[r2SCAN+rVV10] diyttrium carbide (101̄4) grown on AlInN₂(110) [wurtzite (10-10)]: shortest distance across = 2.11 Å, interface dipole = -0.767 eV
[r2SCAN+rVV10] YGe₃(010) grown on RbHoSe₂(101̄4), fit 2: shortest distance across = 2.86 Å, interface dipole = 0.295 eV
[r2SCAN+rVV10] aluminum(100) grown on barium tungstate (001): shortest distance across = 1.99 Å, interface dipole = 1.71 eV
[r2SCAN+rVV10] Fm-3m Ca(111) on Cmcm InVO4(010), fit 2: shortest distance across = 2.17 Å, interface dipole = -3.14 eV
[r2SCAN+rVV10] iron(100) grown on boron phosphide (100): shortest distance across = 2.22 Å
[r2SCAN+rVV10] trinickel diselenide (101̄1) grown on ruthenium diantimonide (101): shortest distance across = 2.45 Å, interface dipole = 0.0184 eV
[r2SCAN+rVV10] Pnma Cr3C(010) on P42/n Ag4SiO4(110): shortest distance across = 1.85 Å, interface dipole = 0.375 eV
[r2SCAN+rVV10] dirhodium phosphide (100) grown on indium arsenide (100): shortest distance across = 2.35 Å, interface dipole = -0.913 eV
[r2SCAN+rVV10] tetragonal molybdenum dioxide (101) grown on copper tantalum sulfide (110): shortest distance across = 1.87 Å, interface dipole = -0.446 eV
[r2SCAN+rVV10] R-3m SrSn2As2(0001) on Fm-3m MgO(100): shortest distance across = 3.44 Å, interface dipole = 0.229 eV
[r2SCAN+rVV10] gold(100) grown on BaZrN₂(001): shortest distance across = 3.59 Å, interface dipole = 2.86 eV
[r2SCAN+rVV10] Pm-3m ScPt3(110) on I-42d ZnSnAs2(110): shortest distance across = 2.37 Å, interface dipole = 0.0646 eV
[r2SCAN+rVV10] Pm-3n Mo3Ge(100) on C2/c BiVO4(010): shortest distance across = 2.07 Å, interface dipole = -1.15 eV
[r2SCAN+rVV10] zirconium(101̄1) grown on hexagonal molybdenum ditelluride (0001): shortest distance across = 2.85 Å, interface dipole = -0.518 eV
[r2SCAN+rVV10] LiPd(101̄0) grown on lanthanum yttrium oxide (100): shortest distance across = 1.95 Å, interface dipole = 1.48 eV
[r2SCAN+rVV10] hafnium ditelluride (0001) grown on Ba₅Ta₄O₁₅(0001): shortest distance across = 3.42 Å, interface dipole = 0.410 eV